Calculated properties

Crystal; Space group; Case; Theory; Remark; Result
tetragonal Ru2Al3; I4/mmm, no. 139; tungsten impurity atoms dissolved, element-rich limits at μi = μi(pure element) or where a vacancy formation energy reaches zero, other compounds neglected; RPBE on r2SCAN geometries; "the same calculation in r2SCAN missed its lab check; this route is in doubt"; "activation energy for Ru-vacancy-mediated diffusion at equilibrium under Ru-rich conditions, referenced to the most stable site 7.68 eV; activation energy for Ru-vacancy-mediated diffusion at equilibrium under Al-rich conditions, referenced to the most stable site 3.46 eV"
cubic RuTi; Pm-3m, no. 221; silver impurity atoms dissolved, element-rich limits at μi = μi(pure element) or where a vacancy formation energy reaches zero, other compounds neglected; PBEsol on r2SCAN geometries; "the same calculation in r2SCAN missed its lab check; this route is in doubt"; "activation energy for Ru-vacancy-mediated diffusion at equilibrium under Ru-rich conditions, referenced to the most stable site 7.86 eV; activation energy for Ru-vacancy-mediated diffusion at equilibrium under Ti-rich conditions, referenced to the most stable site 5.02 eV"
RuSi; Pm-3m; dissolved Cd, rich limits set by the pure elements or spontaneous vacancies, ignoring other compounds; optB86b-vdW on r2SCAN geometries; "the same calculation in r2SCAN missed its lab check; may not be converged with the cell's size; this route is in doubt"; "activation energy for Ru-vacancy-mediated diffusion at equilibrium under Ru-rich conditions, referenced to the most stable site 7.07 eV; activation energy for Si-vacancy-mediated diffusion at equilibrium under Ru-rich conditions, referenced to the most stable site 2.10 eV; activation energy for Ru-vacancy-mediated diffusion at equilibrium under Si-rich conditions, referenced to the most stable site 5.27 eV; activation energy for Si-vacancy-mediated diffusion at equilibrium under Si-rich conditions, referenced to the most stable site 2.70 eV"